First-principles data

When Na4CdP2 (R-3m, No. 166) is calculated with G0W0@r²SCAN, the G₀W₀ conduction-band complexity factor is 1, the electron effective mass m* from single-shot GW along the axis of smallest mass is 0.17 m₀, the maximum eigenvalue of the G0W0 electron effective mass tensor is 0.26 m₀, the assured electron complexity factor (G0W0) is 1 and the assured G0W0 electron DOS effective mass is 0.22 m₀.